| compound | case | method | remark | quadrupole coupling C_Q of ⁶⁷Zn [MHz] | field-gradient asymmetry η |
|---|---|---|---|---|---|
| InGaZnO4 (amorphous) | Zn atom (neighbours O at 1.86, 1.87 and 1.92 Å; nearest metal Zn at 3.08 Å; 2.21 Å from the defect) at an O vacancy (charge +2; the missing O was bonded to 1 In, 1 Ga and 1 Zn; nearest metals In at 2.1 Å, Zn at 2.2 Å, Ga at 2.4 Å, Zn at 2.9 Å and Zn at 3.0 Å) | HSE06 on r²SCAN geometries | such values missed their lab check; a learned potential made the glass | 58.0 | 0.41 |